DFT results

- GaY2SbO7 [Imma], wavelength: 248, thickness: 2000, diameter: 50, bias: 3, gap: HSE06, bands: semilocal: a photodiode's simulation (drift-diffusion, with HSE06's gap and AMSET on r2SCAN's bands) photodiode 3 dB bandwidth 2.97 GHz, quantum efficiency under 248 nm illumination 97 %, bandwidth-efficiency product (BEP) 2.88 GHz, photodiode saturation current density 713.4 A/cm²
- zincblende Ge0.5Si0.5: MPB, on r2SCAN with the gap of HSE06 min. pitch of two adjacent waveguides operating at 1550 nm 991 nm
- ordered Mg0.25Zn0.75Au [P4/mmm]: r2SCAN signed spin polarisation of the current (majority +, minority −) 0.00 %, lowest plasma frequency ωp along any direction 8.28 eV, largest plasma energy ħω_p along any direction 8.81 eV, product of bulk resistivity and electron mean free path 9.5 10⁻¹⁶ Ω m², minimum ρλ over the transport axes 9.1 10⁻¹⁶ Ω m², highest ρλ among the transport axes 10.1 10⁻¹⁶ Ω m²
- Li3Pt4Ge [R-3m], spin-orbit: if heavy: Ziman's formula (on r2SCAN's electron-phonon coupling, with PBEsol's spin-orbit correction) r2SCAN phonon-limited temperature coefficient of resistivity α at 300 K with any correction for spin-orbit coupling 0.366 % per K